DFT results

Task: estimate the HSE06-D3(BJ) on r2SCAN+rVV10 geometries result for the MgBr2 (top)/SnSe2 (bottom) bilayer with antiparallel alignment and AbC BaC stacking (stacking sequence read from the bottom up, capital letters denote anions, lattice-matched by strain) (remark: not checked against measurements; sensitive to the layer spacing, which this method didn't relax).
Answer: ΔE vs. AbC AcB stacking 0.91 meV per unit cell

Task: estimate the LDA result for ZrSSe(Se-Zr-S)/ZrSe2 in AbC CbA stacking, ZrSSe on top and its atoms listed from the bottom (stacking sequence read from the bottom up, capital letters denote anions, lattice-matched by strain) (remark: not checked against measurements; rough, as the gap is nearly or fully closed).
Answer: ΔE vs. AbC AcB stacking 64.68 meV per unit cell, distance from the top atomic plane of the lower layer to the bottom atomic plane of the upper layer 3.449 Å and ΔV (top vacuum − bottom vacuum) 92.0 mV